Computed values

| Formula | Symmetry | System | Method | Magnetic moment [μ_B/atom] |
|---|---|---|---|---|
| EuCd2SbAs | P-3m1 | 2 + 2 superlattice | LDA | 1.39 |
| VSnSe$_2$S$_2$ | P-3m1, No. 164 | (4+4) SL | LDA | 0.16 |